Calculated properties

harmonic transition-state theory on optB88-vdW//rev-vdW-DF2 gives SiBr$_2$N(CH$_3$)$_2$* decomposition to SiBrN(CH$_3$)$_2$* + Br* on the Si termination of C49-TiSi$_2$(021) in the a < c < b cell setting (remark: the same calculation in rev-vdW-DF2 missed its lab check on barriers) a log10 of the forward rate constant in s⁻¹ (200 °C) of 11.2, a log10 of the forward rate constant in s⁻¹ (300 °C) of 11.4, a log10 of the forward rate constant in s⁻¹ (400 °C) of 11.5 and a log10 of the backward rate constant in s⁻¹ (300 °C, per site at unit coverages) of 5.4. harmonic transition-state theory on RPBE//rev-vdW-DF2 predicts that the reaction HCOOH* → HCO* + OH* on Mo(110) precovered with 1.7 (CH3)3CN per nm² (1.75 nm² cell) has a log10 of the forward rate constant in s⁻¹ (200 °C) of 10.6, a log10 of the forward rate constant in s⁻¹ (300 °C) of 11.1, a log10 of the forward rate constant in s⁻¹ (400 °C) of 11.4 and a log10 of the backward rate constant in s⁻¹ (300 °C, per site at unit coverages) of -2.6.